Cr10WRe [C2/m, #12] / DFT (LDA) (remark: doubtful: it includes the strain energy of another functional's geometry) / E_f: 0.19 eV per atom
Zn3HgS2Se2 [Pmm2, #25] / DFT-r2SCAN / E_f: -0.73 eV per atom
GaNiRhZr [F-43m, #216] / MACE-MPA-0 (machine-learned potential) / E_f: -0.65 eV per atom
In2Ga3P4Sb [R3m] / PET-MAD-S 1.6 (machine-learned potential) / E_f: -0.35 eV per atom
SrRh2SiAs [I4mm] / DFT (LDA) / E_f: -0.92 eV per atom
Mn3ZnS2Te2 [Pm] / DFT-PBEsol / E_f: -0.31 eV per atom
CuTi2B2 [P4/mbm, #127] / rMS-RPBEl / E_f: -0.59 eV per atom
LaSF (lanthanum sulfofluoride) [P63/mmc, #194] / DFT-r2SCAN / E_f: -3.44 eV per atom
TaNb2TiC4 [Pmm2, #25] / DFT-PBEsol / E_f: -0.75 eV per atom
Bi4As2Se3O [Cm, #8] / DFT (LDA) (remark: doubtful: it includes the strain energy of another functional's geometry) / E_f: -0.31 eV per atom
KNaS [P63/mmc] / MS2 (remark: doubtful: it includes the strain energy of another functional's geometry) / E_f: -1.15 eV per atom
CaCs2TeS [Ima2, #46] / r2SCAN+D3(BJ)-ATM / E_f: -1.61 eV per atom
Cd4BeS5 [I-4m2, #119] / DFT-r2SCAN / E_f: -0.84 eV per atom
GaP (gallium monophosphide) [P42/mnm, #136] / DFT-r2SCAN / E_f: -0.43 eV per atom [experimental value: GaP (F-43m): formation enthalpy -103.8 kJ/mol (from red phosphorus)]
ScSb3STe5 [Pm, #6] / HSE06+D3(BJ) / E_f: -0.52 eV per atom
Mg2TeH2 [I4/mmm, #139] / r2SCAN-L / E_f: -0.35 eV per atom
In3Hg2CdSb3O3 [Cm, #8] / DFT-PBEsol / E_f: -0.31 eV per atom
In4Co [Pm-3m, #221] / DFT-PBEsol / E_f: 0.06 eV per atom
MnInCaF6 [P312, #149] / DFT (LDA) (remark: doubtful: it includes the strain energy of another functional's geometry) / E_f: -2.89 eV per atom
NiPtMo2 [Cmmm, #65] / MACE-MPA-0 (machine-learned potential) / E_f: -0.12 eV per atom
GaAlB2N4 [R3m] / DFT (LDA) (remark: doubtful: it includes the strain energy of another functional's geometry) / E_f: -1.27 eV per atom
LaAgPb [P63mc] / DFT-HSE06 / E_f: -0.64 eV per atom
Zn4MgS5 [R3m, #160] / r2SCAN+rVV10 / E_f: -1.15 eV per atom
HRhS2 [Pmn21, #31] / vdW-DF-cx / E_f: -0.41 eV per atom